At the HSE06 on r2SCAN geometries level, a Zn atom (bonded to 4 O; 3.80 Å from the defect) at an O vacancy (charge +2; the missing O was bonded to 2 In, 1 Ga and 1 Zn; nearest metals In at 2.4 Å, In at 2.5 Å, Zn at 2.5 Å, Ga at 2.9 Å and Ga at 3.4 Å) in a-InGaZnO4 model prepared by cooling at 3 K/ps (remark: such values missed their lab check; a learned potential made the glass) shows a quadrupole coupling C_Q of ⁶⁷Zn of 20.0 MHz.